Crystal	Theory	Remark	Result
reaction Ti(N(CH3)2)2(NH)Cl2* → Ti(N(CH3)2)2(NH)Cl* + Cl* on N/Ti-terminated TiN(100)	optB88-vdW//rev-vdW-DF2	the same calculation in rev-vdW-DF2 missed its lab check	Ea from the adsorbed reactant 0.56 eV
*CH₃C(CH₂)CH₃ → *CH₃C(CH₂)CH₂ + *H over Mo(321)	rev-vdW-DF2	this method missed its lab check	Ea from the adsorbed reactant 0.26 eV; energy of the activated complex relative to the reactant in the gas phase -1.42 eV